First-principles data

r2SCAN meta-GGA gives Ti substituting for Pd in δ-Pd2Al3 (space group P-3m1) (1 in 18) a lattice constant a of 4.234 angstrom, a c of 5.177 angstrom, an avg. dopant–NN distance (11 neighbors) of 2.733 angstrom and a change in cell volume per atom of 1.048 %.